Computed values

DFT-PBEsol run on Sn2Si2CGe3 (Pmm2) finished: density of states within about 0.4 eV of the Fermi energy = 0.149 states/eV per atom